Computed values

BiIn$_{8}$ (P$\bar{3}$1m) | r²SCAN+rVV10 | computed VBM–CBM gap: 0.00 eV
NaGeN (P6$_{3}$mc) | HSE06 hybrid DFT | computed VBM–CBM gap: 2.58 eV
LuTe$_{2}$ (Pnnm) | HSE06 hybrid DFT | computed VBM–CBM gap: 0.67 eV
Mo$_{6}$BiY$_{11}$Ba$_{18}$O$_{54}$ (P$\bar{1}$) | HSE06 hybrid DFT | computed VBM–CBM gap: 1.20 eV
Lu16Ti15TeO56 (R-3m) | HSE06 hybrid DFT | computed VBM–CBM gap: 2.17 eV
RhCu$_{6}$La$_{7}$O$_{21}$ (R$\bar{3}$) | r2SCAN meta-GGA | computed VBM–CBM gap: 0.00 eV
Y2Si2O7 (P-1) | HSE06 hybrid DFT | computed VBM–CBM gap: 6.66 eV
β-Ga2Se3 (Cc) | r²SCAN+rVV10 | computed VBM–CBM gap: 1.63 eV; vs experiment: band gap 1.98 eV (β, 300 K, indirect, optical absorption)